Hf₃TiIn (Cmcm), (0 0 1) slab, slab thickness = 4.4 Å by GAM → electronic DOS in a window of about ±0.2 eV centered on the Fermi energy 1.186 states/eV per atom
PtAuAgZn (P4mm) by optB88-vdW → electronic DOS in a window of about ±0.2 eV centered on the Fermi energy 0.261 states/eV per atom, avg. Fermi velocity vF 10.37 10⁵ m/s
Y₃Co₂, (0001) thin film, ~12 Å thick by PBEsol → electronic DOS in a window of about ±0.2 eV centered on the Fermi energy 0.733 states/eV per atom
La2AgCu (Pmn21), (100) surface, 9.4 Å film by PBEsol → electronic DOS in a window of about ±0.2 eV centered on the Fermi energy 1.098 states/eV per atom